Simulation summary

Crystal  System  Method  Remark  Δz above the uppermost heavy atom of the adsorbate-free surface [Å]
(2×1)-reconstructed Si<sub>0.5</sub>Ge<sub>0.5</sub>(100) with each dimer atom capped by a single Cl  F atom (bonded to Si of the surface; F-surface Si 1.63 Å) of reacted F2 (split into 2 × F (on Si)), coverage 0.82 per nm²  r²SCAN+rVV10  one random arrangement of the alloy; other products may be lower  -2.6
bare Ir(111)  O atom (bonded to C; O-C 1.18 Å; one of 4 alike) of intact adsorbed dicobalt hexacarbonyl tert-butylacetylene, coverage 0.63 per nm²  r²SCAN+rVV10  partly dissociated, with a bond stretched by over 18%; at best metastable, as a reacted form is lower  2.8
Si(100)-(2×1), with one OH and one H on each dimer, and every OH on the same side of the row  Cl atom (bonded to Sn; Cl-Sn 2.34 Å) of intact adsorbed SnCl4, coverage 0.85 per nm²  r²SCAN+rVV10  the surface is metastable, as it has a lower form; at best metastable, as a reacted form is lower  3.8
Si<sub>3</sub>N<sub>4</sub>(0001) (β phase, NH<sub>2</sub>: 6.0 nm⁻², NH: 6.0 nm⁻²)  N atom (in C4H12N2Si; bonded to 2 C and Si; N-C 1.45 Å, N-Si 1.71 Å) of the adsorbed product of the step N-SiH(NMe2)2* + H → N-SiH(NMe2)(NMeCH2)* + H2 (earlier: SiH(NMe2)3 binds at N-H and loses NMe2 as HNMe2), coverage 0.67 per nm²  r²SCAN+rVV10  the product may have lower forms  2.6
hydroxyl-covered monoclinic HfO<sub>2</sub>(-111) with OH densities of 2.3 nm⁻² (terminal) and 2.3 nm⁻² (bridging)  O atom (in C5O5W; bonded to C; O-C 1.14 Å; one of 2 alike) of the adsorbed product of the step W(CO)6 → W(CO)5* + CO, coverage 0.76 per nm²  r²SCAN+rVV10  the product may have lower forms  2.4
bare (010) surface of NiSi (space group Pnma, b < a and b < c)  F atom (in F2S; bonded to S; F-S 1.63 Å) of reacted SF4 (split into F2S (on Ni) and 2 × F (on Si)), coverage 0.89 per nm²  r²SCAN+rVV10  the thin slab distorts; the surface is metastable, as it has a lower form; other products may be lower  3.1
clean m-ZrO<sub>2</sub>(-111)  F atom (bonded to Si, and to Zr of the surface; F-Si 1.80 Å, F-surface Zr 2.22 Å) of intact adsorbed SiF4, coverage 0.75 per nm²  r²SCAN+rVV10  at best metastable, as a reacted form is lower  1.2